Relaxed structures from a DFT study of these cases:
- an O vacancy with added NH near the interface of SiO2 on the polar faces of 4H-SiC (model 3)
- an O vacancy near the interface of SiO2 on the polar faces of 4H-SiC (model 3)

They can include metastable forms and reference structures, such as a clean host or a free molecule. Learned potentials proposed many of the starting structures, and made any amorphous part.

A periodic cell (C91H9NO61Si119, charge -2), relaxed in r2SCAN:
281
Lattice="11.0972 0 0 -0.4268 11.089 0 -0.2774 0.1456 26.3739" pbc="T T T"
C 4.117 4.501 0.596
C 3.268 7.488 0.574
C 0.032 0.056 0.734
C 8.026 0.793 0.66
C 5.024 1.529 0.686
C 1.953 2.188 0.739
C 10.124 3.016 0.716
C 7.127 3.768 0.668
C 1.149 5.224 0.731
C 6.307 6.712 0.745
C 5.504 9.649 0.663
C 9.293 5.97 0.778
C 0.327 8.176 0.776
C 8.505 8.988 0.806
C 2.409 10.413 0.825
Si 3.711 2.756 1.227
Si 9.766 1.267 1.267
Si 6.731 2.03 1.304
Si 0.721 3.501 1.327
Si 8.843 4.246 1.313
Si 5.844 4.986 1.299
Si 2.86 5.743 1.259
Si 8.024 7.207 1.332
Si 5.007 7.944 1.291
Si 4.184 10.887 1.273
Si -0.11 6.458 1.358
Si 2.024 8.66 1.363
Si 10.224 9.448 1.397
Si 7.169 10.188 1.361
Si 1.62 0.547 1.608
C 9.726 1.277 3.186
C 6.723 2.023 3.187
C 3.719 2.762 3.151
C 0.743 3.499 3.216
C 8.85 4.238 3.203
C 5.855 4.982 3.183
C 2.88 5.732 3.166
C -0.101 6.459 3.236
C 8.013 7.217 3.214
C 5.006 7.942 3.184
C 2.036 8.666 3.246
C 7.161 10.164 3.228
C 4.166 10.889 3.183
C 10.173 9.426 3.268
C 1.611 0.544 3.394
Si 6.298 0.299 3.845
Si 8.436 2.51 3.834
Si 5.433 3.257 3.816
Si 2.455 4.001 3.824
Si 7.573 5.476 3.834
Si 4.58 6.216 3.828
Si 6.721 8.432 3.844
Si 3.341 1.048 3.878
Si 0.308 1.793 3.901
Si 10.561 4.737 3.857
Si 1.606 6.944 3.866
Si 9.722 7.695 3.873
Si 3.739 9.17 3.855
Si 0.764 9.886 3.937
Si 8.876 10.653 3.868
C 6.301 0.294 5.73
C 8.435 2.511 5.725
C 5.44 3.255 5.708
C 2.461 3.997 5.721
C 10.569 4.737 5.744
C 7.576 5.474 5.723
C 4.585 6.215 5.718
C 6.721 8.426 5.731
C 3.739 9.174 5.744
C 3.33 1.044 5.755
C 0.319 1.785 5.773
C 1.607 6.949 5.752
C 9.718 7.691 5.754
C 0.76 9.899 5.802
C 8.868 10.646 5.752
Si 1.613 0.551 6.402
Si 9.711 1.284 6.388
Si 6.722 2.023 6.355
Si 3.741 2.77 6.372
Si 0.755 3.511 6.388
Si 8.861 4.242 6.363
Si 5.865 4.981 6.355
Si 2.885 5.719 6.376
Si -0.1 6.461 6.393
Si 8.008 7.197 6.372
Si 5.013 7.935 6.371
Si 2.039 8.667 6.409
Si 10.142 9.41 6.409
Si 7.157 10.148 6.373
Si 4.172 10.896 6.386
C 6.721 2.019 8.226
C 3.736 2.767 8.244
C 8.868 4.244 8.234
C 5.864 4.98 8.231
C 8.016 7.198 8.246
C 5.009 7.933 8.247
C 7.159 10.138 8.248
C 1.612 0.55 8.277
C 9.716 1.277 8.253
C 0.76 3.509 8.264
C 2.88 5.721 8.253
C -0.096 6.468 8.274
C 2.035 8.67 8.285
C 10.146 9.41 8.283
C 4.167 10.894 8.257
Si 8.002 0.783 8.874
Si 5.011 1.539 8.895
Si 2.04 2.279 8.926
Si 10.143 3.005 8.891
Si 7.159 3.746 8.859
Si 4.149 4.485 8.892
Si 1.177 5.234 8.919
Si 9.295 5.967 8.905
Si 6.308 6.712 8.871
Si 3.306 7.435 8.924
Si 8.445 8.913 8.927
Si 5.447 9.657 8.888
Si 2.463 10.397 8.917
Si 10.572 11.135 8.918
Si 0.329 8.189 8.951
C 7.996 0.774 10.732
C 7.161 3.751 10.717
C 6.315 6.72 10.731
C 5.006 1.542 10.777
C 2.044 2.284 10.815
C 10.141 2.993 10.757
C 4.135 4.488 10.764
C 1.169 5.236 10.8
C 9.308 5.964 10.788
C 3.298 7.43 10.82
C 8.457 8.903 10.826
C 5.445 9.652 10.759
C 2.466 10.398 10.794
C -0.52 11.131 10.793
C 0.337 8.197 10.86
Si 5.863 4.989 11.304
Si 1.614 0.549 11.436
Si 9.694 1.263 11.395
Si 6.731 2.03 11.364
Si 0.735 3.508 11.433
Si 8.868 4.23 11.394
Si 5.022 7.923 11.39
Si 7.157 10.143 11.396
Si 4.176 10.893 11.403
Si 3.755 2.785 11.494
Si 2.862 5.697 11.475
Si -0.091 6.465 11.48
Si 8.017 7.157 11.456
Si 2.052 8.694 11.499
Si 10.157 9.434 11.518
C 5.821 5.021 13.086
C 9.665 1.242 13.223
C 6.735 2.022 13.192
C 8.882 4.23 13.236
C 5.023 7.903 13.25
C 1.631 0.571 13.286
C 0.707 3.516 13.288
C 7.14 10.116 13.259
C 4.191 10.89 13.274
C 3.785 2.799 13.439
C 2.844 5.684 13.405
C -0.073 6.48 13.386
C 8.015 7.112 13.355
C 2.082 8.719 13.428
C 10.167 9.45 13.472
Si 6.319 0.34 13.79
Si 4.602 6.162 13.844
Si 6.741 8.357 13.835
Si 3.355 1.043 13.906
Si 0.241 1.765 13.889
Si 8.409 2.528 13.908
Si 10.514 4.739 13.921
Si 5.652 3.386 13.973
Si 7.455 5.248 13.964
Si 1.639 6.992 14.028
Si 9.702 7.678 14.008
Si 3.854 9.173 13.967
Si 8.802 10.674 13.97
Si 2.372 3.915 14.056
Si 0.819 10.01 14.075
C 6.765 4.121 15.243
H 8.588 2.307 15.34
O 6.399 0.493 15.416
O 3.427 0.864 15.528
N 0.074 1.738 15.503
O 4.65 6.11 15.472
H 9.687 7.656 15.491
O 6.697 8.251 15.462
O 10.24 4.886 15.554
O 4.228 9.153 15.601
O 8.447 10.659 15.606
O 2.051 3.706 15.688
O 1.746 7.179 15.672
O 1.064 10.225 15.721
H 7.167 3.746 16.171
Si 7.116 11.084 16.436
Si 0.991 2.623 16.5
Si 5.551 8.745 16.492
Si 2.376 0.237 16.588
Si 10.538 4.885 17.132
Si 4.661 6.082 17.066
Si 1.837 6.786 17.235
O 6.331 9.927 17.296
O 1.815 1.533 17.411
O 7.892 1.178 17.471
O 5.213 7.548 17.53
O 0.075 3.479 17.574
O 3.144 5.921 17.571
O 0.538 5.959 17.572
O 5.451 4.899 17.815
O 2.714 10.555 17.803
O 9.317 5.472 18.058
O 1.806 7.922 18.402
Si 7.577 1.673 18.94
O 7.007 3.183 18.997
Si 5.703 4.121 19.188
Si 9.636 6.282 19.441
Si 2.575 10.55 19.402
O 10.493 7.68 19.456
O 6.51 0.695 19.7
O 4.457 3.193 19.655
Si 0.901 8.255 19.705
O 8.968 1.623 19.781
O 3.823 9.621 19.916
O 1.153 9.862 19.86
O 8.19 6.69 20.034
O 3.079 0.935 20.095
O 5.992 5.218 20.351
O 10.433 5.206 20.386
O 5.886 7.884 20.516
Si 3.847 2.188 20.77
Si 6.774 6.56 20.779
Si 4.771 8.944 21.026
O 1.363 7.64 21.158
Si 6.268 0.613 21.306
Si 9.036 1.702 21.379
O 5.03 1.568 21.701
O 2.914 3.046 21.777
O 9.402 3.197 21.834
Si 10.35 4.501 21.826
O 5.565 10.169 21.76
O 10.122 0.677 21.997
O 7.602 1.228 21.998
O 3.822 8.126 22.046
O 2.78 5.701 22.094
Si 2.466 7.284 22.279
O 7.1 6.4 22.372
O 0.682 4.136 22.465
Si 2.285 4.256 22.627
O 9.639 5.555 22.808
O 8.735 9.648 23.247
Si 8.244 6.008 23.428
Si 9.496 11.071 23.43
O 2.016 7.601 23.85
O -0.132 11.025 24.103
O 2.694 4.201 24.214
O 8.663 7.29 24.305
Si 8.054 8.752 24.411
O 9.03 0.837 24.463
O 7.744 4.935 24.502
O 6.448 8.629 24.51
O 5.267 4.122 24.605
O 7.149 2.442 24.656
O 4.082 6.41 24.75
O 3.957 9.119 24.678
O 5.955 11.115 24.66
Si 3.167 7.735 25.038
Si 3.911 4.828 25.105
Si 7.591 1 25.184
Si 6.749 3.884 25.193
Si 5.381 9.683 25.184
Si 0.816 0.395 25.553
O 1.358 1.969 25.69
O 8.536 9.448 25.78
O 1.741 10.551 25.773
H 4.754 1.658 25.961
H 9.88 3.185 25.991
H 0.82 5.363 26.006
H 6.049 6.854 26.024
H 9.052 6.129 26.063
H 0.05 8.332 26.053

A periodic cell (C91H9NO61Si119, charge +3, net moment 1 μB), relaxed in r2SCAN:
281
Lattice="11.0972 0 0 -0.4268 11.089 0 -0.2774 0.1456 26.3739" pbc="T T T"
C 4.128 4.506 0.592
C 3.276 7.498 0.574
C 0.027 0.045 0.726
C 8.027 0.786 0.653
C 5.033 1.531 0.675
C 1.978 2.149 0.7
C 10.133 3.002 0.709
C 7.136 3.764 0.662
C 1.165 5.207 0.723
C 6.311 6.71 0.74
C 5.509 9.648 0.66
C 9.3 5.962 0.772
C 0.331 8.169 0.762
C 8.503 8.98 0.789
C 2.421 10.44 0.788
Si 3.734 2.77 1.218
Si 9.748 1.261 1.262
Si 6.742 2.033 1.291
Si 0.706 3.504 1.334
Si 8.841 4.243 1.304
Si 5.853 4.986 1.289
Si 2.871 5.745 1.256
Si 8.024 7.202 1.319
Si 5.014 7.946 1.284
Si 4.207 10.892 1.268
Si -0.111 6.448 1.35
Si 2.015 8.645 1.36
Si 10.211 9.433 1.389
Si 7.168 10.186 1.352
Si 1.579 0.532 1.621
C 3.722 2.757 3.144
C 9.73 1.269 3.186
C 6.729 2.017 3.184
C 0.753 3.487 3.212
C 8.859 4.23 3.2
C 5.862 4.977 3.182
C 2.887 5.729 3.166
C -0.092 6.453 3.232
C 8.019 7.21 3.21
C 5.012 7.938 3.184
C 2.041 8.671 3.239
C 7.167 10.157 3.226
C 4.17 10.886 3.181
C 10.177 9.419 3.264
C 1.613 0.537 3.398
Si 6.303 0.296 3.836
Si 8.436 2.506 3.827
Si 5.441 3.254 3.807
Si 2.464 4 3.819
Si 7.576 5.472 3.826
Si 4.587 6.214 3.822
Si 6.724 8.427 3.837
Si 3.748 9.167 3.848
Si 3.349 1.046 3.87
Si 0.303 1.789 3.901
Si 10.561 4.734 3.85
Si 1.611 6.94 3.86
Si 9.722 7.688 3.866
Si 0.762 9.878 3.939
Si 8.875 10.646 3.862
C 6.307 0.285 5.73
C 8.442 2.503 5.727
C 5.446 3.248 5.708
C 2.467 3.992 5.723
C 10.578 4.729 5.743
C 7.583 5.466 5.724
C 4.591 6.208 5.719
C 6.728 8.417 5.733
C 3.744 9.167 5.744
C 3.335 1.038 5.755
C 0.325 1.779 5.777
C 1.615 6.945 5.751
C 9.724 7.683 5.756
C 0.765 9.892 5.807
C 8.874 10.637 5.754
Si 6.729 2.012 6.343
Si 5.872 4.974 6.344
Si 1.622 0.544 6.395
Si 9.719 1.273 6.38
Si 3.749 2.762 6.364
Si 0.766 3.504 6.381
Si 8.869 4.233 6.353
Si 2.895 5.712 6.369
Si -0.089 6.454 6.385
Si 8.015 7.188 6.365
Si 5.021 7.926 6.365
Si 2.049 8.66 6.404
Si 10.149 9.4 6.405
Si 7.163 10.136 6.365
Si 4.18 10.886 6.377
C 6.727 2.012 8.228
C 3.741 2.761 8.248
C 8.875 4.238 8.239
C 5.867 4.977 8.233
C 1.618 0.546 8.284
C 9.723 1.267 8.258
C 0.767 3.503 8.27
C 2.885 5.715 8.259
C -0.088 6.461 8.278
C 8.022 7.19 8.253
C 5.015 7.925 8.252
C 2.04 8.666 8.292
C 10.151 9.401 8.292
C 7.163 10.128 8.252
C 4.173 10.886 8.26
Si 7.161 3.743 8.839
Si 8.009 0.767 8.858
Si 5.017 1.528 8.878
Si 2.05 2.271 8.919
Si 10.154 2.994 8.872
Si 4.157 4.478 8.886
Si 1.187 5.226 8.917
Si 9.306 5.963 8.894
Si 6.314 6.704 8.869
Si 3.315 7.427 8.921
Si 0.339 8.178 8.948
Si 8.451 8.901 8.923
Si 5.452 9.645 8.886
Si 2.471 10.391 8.913
Si -0.514 11.122 8.909
C 8.002 0.757 10.735
C 7.159 3.75 10.712
C 6.32 6.713 10.744
C 5.01 1.533 10.775
C 2.052 2.279 10.829
C 10.149 2.98 10.758
C 4.143 4.483 10.774
C 1.175 5.228 10.817
C 9.32 5.964 10.797
C 3.302 7.426 10.824
C 8.461 8.891 10.838
C 5.448 9.642 10.769
C 2.471 10.4 10.802
C -0.507 11.115 10.807
C 0.343 8.187 10.867
Si 9.707 1.238 11.338
Si 6.729 2.023 11.303
Si 8.871 4.234 11.327
Si 5.859 4.995 11.309
Si 1.625 0.547 11.436
Si 0.743 3.506 11.422
Si 5.02 7.915 11.4
Si 7.154 10.12 11.398
Si 4.18 10.885 11.402
Si 3.765 2.781 11.481
Si 2.871 5.701 11.478
Si -0.079 6.463 11.495
Si 8.018 7.151 11.457
Si 2.056 8.694 11.491
Si 10.159 9.412 11.519
C 5.831 5.013 13.115
C 9.696 1.197 13.245
C 6.758 2.021 13.177
C 8.876 4.21 13.211
C 1.636 0.573 13.316
C 0.715 3.519 13.312
C 5.021 7.888 13.27
C 7.141 10.093 13.273
C 4.206 10.896 13.278
C 2.857 5.684 13.417
C -0.061 6.468 13.422
C 8.025 7.09 13.383
C 2.088 8.733 13.407
Si 8.468 2.482 13.534
C 3.813 2.787 13.454
C 10.166 9.433 13.477
Si 6.331 0.312 13.815
Si 0.283 1.763 13.842
Si 3.377 1.029 13.938
Si 5.639 3.359 13.929
Si 7.481 5.277 13.921
Si 4.602 6.161 13.887
Si 6.728 8.333 13.875
Si 10.516 4.743 13.952
Si 1.668 7.017 14.046
Si 9.715 7.667 14.046
Si 3.856 9.176 13.973
Si 8.786 10.606 13.997
Si 2.412 3.935 14.054
Si 0.816 9.984 14.072
C 6.86 4.041 15.311
O 6.453 0.555 15.416
N -0.05 2.067 15.473
O 4.74 5.976 15.505
H 9.686 7.658 15.526
O 6.673 8.216 15.496
O 3.415 0.852 15.555
O 10.12 4.774 15.553
O 1.897 7.316 15.646
O 4.235 9.203 15.59
O 8.471 10.697 15.62
H 7.62 3.321 15.668
O 2.119 3.705 15.681
O 0.985 10.272 15.708
H 6.432 4.445 16.218
Si 5.523 8.757 16.517
Si 7.127 11.101 16.481
Si 2.373 0.187 16.607
Si 1.055 2.768 16.561
Si 10.49 4.975 17.128
Si 4.568 6.087 17.115
Si 1.804 6.873 17.21
O 1.646 1.471 17.306
O 0.385 6.196 17.265
O 6.323 9.938 17.289
O 7.926 1.212 17.468
O 3.03 5.877 17.51
O 5.081 7.577 17.522
O 0.21 3.661 17.61
O 2.675 10.556 17.833
O 5.383 4.933 17.866
O 9.291 5.471 18.09
O 1.8 7.91 18.442
O 6.966 3.2 18.935
Si 7.574 1.706 18.955
Si 5.67 4.119 19.236
Si 9.599 6.277 19.497
O 10.48 7.656 19.459
Si 2.546 10.545 19.455
O 6.523 0.702 19.685
O 4.422 3.185 19.659
Si 0.872 8.247 19.747
O 8.965 1.695 19.785
O 3.803 9.627 19.93
O 1.119 9.856 19.875
O 3.033 0.952 20.082
O 8.153 6.684 20.059
O 5.979 5.195 20.397
O 10.421 5.182 20.386
O 5.836 7.856 20.509
Si 3.824 2.18 20.791
Si 6.741 6.556 20.821
Si 4.754 8.938 21.043
O 1.337 7.63 21.184
Si 6.27 0.601 21.298
Si 9.031 1.723 21.392
O 5.016 1.539 21.684
O 5.578 10.156 21.748
O 2.906 3.038 21.803
Si 10.344 4.504 21.848
O 9.388 3.206 21.882
O 10.12 0.682 21.981
O 7.597 1.226 21.993
O 2.781 5.699 22.108
O 3.795 8.142 22.069
Si 2.453 7.278 22.295
O 7.077 6.423 22.408
O 0.674 4.143 22.488
Si 2.276 4.257 22.638
O 9.636 5.593 22.792
O 8.729 9.64 23.237
Si 8.246 6.02 23.435
Si 9.489 11.06 23.402
O 2.005 7.59 23.871
O -0.13 11.006 24.09
O 2.686 4.205 24.233
O 8.663 7.288 24.338
Si 8.051 8.749 24.402
O 9.05 0.824 24.468
O 7.768 4.934 24.512
O 6.444 8.628 24.519
O 5.274 4.117 24.603
O 7.166 2.44 24.653
O 3.941 9.135 24.691
O 5.954 11.119 24.657
O 4.102 6.417 24.761
Si 3.175 7.733 25.022
Si 3.921 4.831 25.085
Si 7.601 0.995 25.16
Si 6.761 3.884 25.172
Si 5.379 9.688 25.165
Si 0.775 0.381 25.535
O 1.406 1.947 25.711
O 8.537 9.453 25.779
O 1.774 10.627 25.788
H 4.767 1.66 25.95
H 9.884 3.178 25.984
H 0.836 5.343 25.997
H 6.051 6.854 26.018
H 0.046 8.317 26.038
H 9.053 6.124 26.056

A periodic cell (C91H9NO61Si119, charge +4), relaxed in r2SCAN:
281
Lattice="11.0972 0 0 -0.4268 11.089 0 -0.2774 0.1456 26.3739" pbc="T T T"
C 4.124 4.501 0.595
C 3.275 7.493 0.578
C 0.027 0.032 0.728
C 8.026 0.777 0.655
C 5.031 1.523 0.678
C 1.982 2.128 0.696
C 10.135 2.99 0.713
C 7.132 3.755 0.663
C 1.167 5.194 0.727
C 6.31 6.7 0.743
C 5.509 9.64 0.665
C 9.3 5.949 0.772
C 0.331 8.155 0.766
C 8.504 8.968 0.787
C 2.424 10.431 0.784
Si 3.733 2.767 1.226
Si 9.742 1.25 1.269
Si 6.74 2.026 1.296
Si 0.699 3.5 1.347
Si 8.835 4.234 1.309
Si 5.849 4.978 1.295
Si 2.869 5.74 1.266
Si 8.019 7.191 1.324
Si 5.011 7.939 1.291
Si 4.206 10.886 1.276
Si -0.116 6.438 1.358
Si 2.009 8.635 1.371
Si 10.207 9.421 1.397
Si 7.165 10.179 1.357
Si 1.568 0.521 1.63
C 3.723 2.745 3.15
C 9.732 1.254 3.191
C 6.73 2.004 3.189
C 0.757 3.472 3.219
C 8.861 4.215 3.205
C 5.863 4.964 3.188
C 2.888 5.717 3.175
C -0.09 6.437 3.238
C 8.022 7.195 3.214
C 5.014 7.924 3.19
C 2.042 8.659 3.245
C 7.171 10.142 3.23
C 4.172 10.874 3.187
C 10.179 9.404 3.27
C 1.615 0.523 3.404
Si 6.305 0.282 3.841
Si 8.436 2.491 3.835
Si 5.442 3.242 3.816
Si 2.467 3.989 3.831
Si 7.576 5.457 3.835
Si 4.588 6.201 3.832
Si 6.725 8.412 3.843
Si 3.352 1.034 3.877
Si 0.302 1.775 3.912
Si 10.56 4.721 3.861
Si 1.612 6.925 3.87
Si 9.723 7.672 3.875
Si 3.751 9.154 3.855
Si 0.763 9.863 3.948
Si 8.875 10.632 3.87
C 6.311 0.27 5.734
C 8.444 2.487 5.734
C 5.448 3.233 5.716
C 2.469 3.976 5.735
C 7.586 5.448 5.732
C 4.592 6.191 5.731
C 6.732 8.399 5.738
C 3.749 9.151 5.749
C 3.339 1.024 5.762
C 0.328 1.764 5.786
C 10.582 4.712 5.754
C 1.618 6.928 5.761
C 9.73 7.664 5.765
C 0.769 9.877 5.814
C 8.878 10.621 5.76
Si 6.73 1.997 6.348
Si 1.627 0.529 6.401
Si 9.72 1.257 6.384
Si 3.752 2.747 6.374
Si 0.769 3.488 6.391
Si 8.872 4.216 6.362
Si 5.874 4.958 6.354
Si 2.895 5.695 6.384
Si -0.083 6.435 6.398
Si 8.018 7.171 6.371
Si 5.024 7.911 6.371
Si 2.055 8.644 6.407
Si 10.153 9.383 6.407
Si 7.165 10.119 6.366
Si 4.184 10.871 6.379
C 6.731 1.995 8.235
C 5.873 4.957 8.244
C 1.627 0.527 8.294
C 9.727 1.249 8.267
C 3.745 2.743 8.264
C 0.772 3.479 8.288
C 8.883 4.217 8.252
C 2.885 5.691 8.282
C -0.077 6.434 8.299
C 8.028 7.169 8.258
C 5.021 7.905 8.258
C 2.049 8.644 8.293
C 10.157 9.379 8.292
C 7.168 10.107 8.253
C 4.181 10.869 8.264
Si 8.007 0.747 8.85
Si 7.165 3.727 8.845
Si 5.022 1.51 8.882
Si 2.055 2.254 8.926
Si 10.159 2.976 8.879
Si 4.165 4.461 8.898
Si 1.189 5.194 8.944
Si 9.309 5.946 8.898
Si 6.319 6.687 8.873
Si 3.321 7.408 8.924
Si 0.348 8.16 8.944
Si 8.454 8.882 8.917
Si 5.457 9.626 8.883
Si 2.483 10.367 8.905
Si -0.509 11.1 8.896
C 7.998 0.734 10.729
C 7.17 3.734 10.723
C 5.019 1.515 10.787
C 10.152 2.951 10.788
C 4.154 4.464 10.792
C 9.329 5.947 10.803
C 6.328 6.695 10.751
C 3.312 7.4 10.83
C 8.467 8.871 10.834
C 5.455 9.622 10.769
C 2.492 10.365 10.796
C -0.498 11.091 10.797
C 2.061 2.252 10.861
C 1.178 5.177 10.89
C 0.358 8.168 10.862
Si 9.698 1.198 11.303
Si 6.741 2.007 11.302
Si 8.878 4.223 11.334
Si 5.873 4.98 11.319
Si 1.649 0.498 11.391
Si 5.032 7.897 11.4
Si 7.159 10.095 11.388
Si 4.196 10.864 11.401
Si 3.786 2.765 11.492
Si 0.739 3.438 11.457
Si 2.893 5.682 11.496
Si -0.075 6.454 11.495
Si 8.026 7.133 11.456
Si 2.073 8.662 11.488
Si 10.164 9.386 11.496
C 5.848 5.007 13.13
C 9.671 1.151 13.219
C 6.784 2.012 13.181
C 8.9 4.206 13.226
C 1.677 0.514 13.279
C 5.041 7.889 13.273
C 7.144 10.08 13.266
C 4.219 10.885 13.282
C 2.895 5.707 13.433
C -0.055 6.508 13.398
C 8.037 7.083 13.388
C 2.111 8.706 13.416
Si 8.485 2.484 13.54
C 3.841 2.778 13.475
C 10.168 9.428 13.45
C 0.748 3.585 13.569
Si 0.269 1.547 13.692
Si 6.345 0.303 13.813
Si 3.407 1.018 13.943
Si 5.672 3.35 13.94
Si 7.496 5.275 13.937
Si 4.638 6.177 13.901
Si 6.742 8.327 13.872
Si 10.484 4.846 13.982
Si 9.721 7.68 14.042
Si 3.878 9.166 13.988
Si 0.821 9.918 14.045
Si 8.776 10.566 13.987
Si 2.539 3.998 14.115
Si 1.666 7.004 14.061
N 0.208 2.721 14.837
C 6.882 4.035 15.323
O 6.457 0.553 15.413
O 10.052 5.067 15.547
O 4.765 6.011 15.52
H 9.71 7.72 15.519
O 6.714 8.249 15.492
O 3.39 0.822 15.553
O 4.254 9.184 15.609
O 8.494 10.746 15.607
H 7.642 3.317 15.686
O 1.764 7.247 15.68
O 0.952 10.215 15.667
O 2.296 3.828 15.764
H 6.443 4.435 16.228
Si 1.043 2.917 16.351
Si 2.268 0.199 16.549
Si 5.571 8.777 16.526
Si 7.144 11.133 16.481
O 1.352 1.474 16.964
Si 10.42 5.031 17.131
Si 4.625 6.13 17.136
Si 1.797 6.876 17.27
O 6.361 9.966 17.294
O 7.937 1.259 17.45
O -0.018 3.566 17.375
O 0.5 6.014 17.506
O 5.184 7.598 17.545
O 3.098 5.991 17.569
O 5.415 4.942 17.858
O 2.516 10.693 17.855
O 9.234 5.566 18.075
O 1.734 7.998 18.422
Si 7.588 1.733 18.95
O 6.989 3.23 18.954
Si 5.681 4.14 19.241
Si 9.555 6.336 19.505
O 10.435 7.712 19.465
Si 2.483 10.608 19.479
O 4.424 3.206 19.643
O 6.526 0.729 19.664
O 8.98 1.692 19.774
Si 0.83 8.291 19.76
O 3.768 9.69 19.887
O 1.081 9.895 19.931
O 2.988 1.011 20.107
O 8.114 6.742 20.076
O 5.964 5.22 20.402
O 10.371 5.21 20.361
O 5.772 7.876 20.505
Si 3.82 2.225 20.793
Si 6.7 6.595 20.829
Si 4.707 8.988 21.014
O 1.296 7.632 21.178
Si 6.266 0.631 21.277
Si 9.04 1.723 21.383
O 5.02 1.575 21.668
O 5.553 10.189 21.719
O 2.915 3.092 21.805
Si 10.325 4.529 21.825
O 9.411 3.203 21.866
O 10.119 0.674 21.98
O 7.6 1.238 21.978
O 3.731 8.227 22.05
O 2.796 5.746 22.11
Si 2.426 7.315 22.289
O 7.038 6.463 22.418
O 0.67 4.209 22.456
Si 2.269 4.307 22.63
O 9.59 5.596 22.77
O 8.725 9.633 23.238
Si 8.212 6.03 23.429
Si 9.486 11.053 23.398
O 1.994 7.602 23.877
O -0.133 10.996 24.091
O 2.66 4.236 24.232
O 8.654 7.281 24.346
Si 8.047 8.743 24.403
O 9.05 0.813 24.471
O 7.731 4.945 24.506
O 6.44 8.629 24.526
O 5.251 4.093 24.611
O 7.173 2.439 24.655
O 3.935 9.136 24.699
O 5.947 11.121 24.662
O 4.104 6.419 24.767
Si 3.171 7.732 25.02
Si 3.908 4.833 25.083
Si 7.599 0.992 25.158
Si 6.746 3.878 25.168
Si 5.375 9.687 25.166
Si 0.771 0.365 25.534
O 1.414 1.932 25.721
O 8.538 9.443 25.784
O 1.78 10.626 25.792
H 4.764 1.652 25.953
H 9.888 3.165 25.988
H 0.838 5.328 26.002
H 6.049 6.846 26.021
H 0.045 8.304 26.041
H 9.052 6.115 26.056
